When beta-NaFeO2-type MgSnN2 is calculated with DD-r2SCANH with spin-orbit coupling, the DD-r²SCANH direct–fundamental gap difference Eg,dir − Eg is 0.00 eV.
We ran DD-r2SCANH with spin-orbit coupling on ZnBeGe2N4 (Pc, #7) and found that its DD-r²SCANH direct–fundamental gap difference Eg,dir − Eg is 0.00 eV.
We ran DD-r2SCANH on CoPS (Pbca, #61) and found that its DD-r²SCANH direct–fundamental gap difference Eg,dir − Eg is 0.23 eV.
We ran DD-r2SCANH with spin-orbit coupling on SrZn2P2 (P-3m1) and found that its DD-r²SCANH direct–fundamental gap difference Eg,dir − Eg is 0.24 eV.